Computed values

[rev-vdW-DF2] GeBi2SeTe3, nanosheet (remark: doubtful): electron affinity = 4.6 eV
[HSEsol] MoSSe, nanosheet, bilayer, 180° twist, S above a hollow site (remark: doubtful): electron affinity = 3.5 eV
[r²SCAN+D3(BJ)] BiSbSeTe2, nanosheet, 2L, parallel, top-layer Te over bottom-layer Sb (remark: doubtful): electron affinity = 4.3 eV
[PBE+D3(BJ)] PtS2, nanosheet, double layer, interlayer rotation 180°, S over a subsurface S site (remark: doubtful): electron affinity = 4.6 eV